Simulation summary

| Formula | Symmetry | Theory | Remark | Mixing enthalpy with respect to Pm$\bar{3}$m BaTiO$_{3}$ and Pm$\bar{3}$m CaTiO$_{3}$ [meV atom⁻¹] |
|---|---|---|---|---|
| Ba3CaTi4O12 | Im-3m | PBEsol+U | doubtful: it includes the strain energy of another functional's geometry | 7.170 |
| BaCa$_{3}$Ti$_{4}$O$_{12}$ | Im$\bar{3}$m, no. 229 | DFT (PBE) | doubtful: the cell and its end members may not have kept one structure | 8.183 |